amorphous SiO2 with one OH group per six Si atoms (Si36O75H6 model), reaction Si-O + CH3OH → Si-OCH3 + H-O of one molecule with one Si-O bond, at a typical Si–O–Si linkage of 132°, breaking bond 1.64 Å, target Si bonded to 4 O, leaving O to 2 Si
functional: transition-state theory on r²SCAN+rVV10
remark: not checked against measurements; the glass is a bond-switching model; leaves out any barrier to the bond's final parting; includes a lasting rearrangement of the glass; no tunnelling or back reaction
log10 of the number of reactions per bond per second at 400 °C when equilibrated with the gas at 1 bar: -8.1
log10 of the number of reactions per bond per second at 900 °C when equilibrated with the gas at 1 bar: -3.1

amorphous ZrSiO4, reaction Si-O + NH3 → Si-NH2 + H-O of one molecule with one Si-O bond, at one 1.64 Å bond picked as typical, with the attacked Si bonded to 4 O, and the leaving O to 1 Si and 2 Zr at angles of 113° and 132° to the bond
functional: transition-state theory on r²SCAN+rVV10
remark: not checked against measurements; a learned potential made the glass; other bonds change too; the search is unsure in glasses with a metal; rough, as the saddle's unstable mode wasn't resolved; no tunnelling or back reaction
log10 of the number of reactions per bond per second at 400 °C when equilibrated with the gas at 1 bar: -11.7
log10 of the number of reactions per bond per second at 900 °C when equilibrated with the gas at 1 bar: -4.2

SiO2 (amorphous, densified), reaction Si-O + NH3 → Si-NH2 + H-O of one molecule with one Si-O bond, at a typical Si–O–Si linkage of 137°, breaking bond 1.62 Å, target Si bonded to 4 O, leaving O to 2 Si
functional: transition-state theory on r²SCAN+rVV10
remark: not checked against measurements; the glass is a bond-switching model; other bonds change too; may be several orders of magnitude too high; the attacked bond doesn't fully break; no tunnelling or back reaction
log10 of the number of reactions per bond per second at 25 °C when equilibrated with the gas at 1 bar: -34.3

amorphous GeSe2, reaction Se-Se + HCl → Se-Cl + H-Se of one molecule with one Se-Se bond, at one 2.34 Å bond picked for a low transition state and for a low product, with the attacked Se bonded to 1 Se and 1 Ge, and the leaving Se to 1 Se and 1 Ge at an angle of 101° to the bond
functional: transition-state theory on r²SCAN+rVV10
remark: not checked against measurements; a learned potential made the glass; other bonds change too; may be several orders of magnitude too high; the highest of 2 saddles; the attacked bond doesn't fully break; counted from a lower form of the glass; no tunnelling or back reaction
log10 of the number of reactions per bond per second at 25 °C when equilibrated with the gas at 1 bar: -10.4

non-crystalline InGaZnO4, reaction Zn-O + NH3 → Zn-NH2 + H-O of one molecule with one Zn-O bond, zinc–oxygen bond of 1.97 Å taken as representative, attacked zinc with 5 O neighbours, leaving oxygen bonded to 1 Ga, 1 Zn and 1 In at 99° and 126° to the bond
functional: transition-state theory on r²SCAN+rVV10
remark: not checked against measurements; a learned potential made the glass; other bonds change too; the search is unsure in glasses with a metal; the attacked bond doesn't fully break; no tunnelling or back reaction
log10 of the number of reactions per bond per second at 400 °C when equilibrated with the gas at 1 bar: -11.1
log10 of the number of reactions per bond per second at 900 °C when equilibrated with the gas at 1 bar: -4.5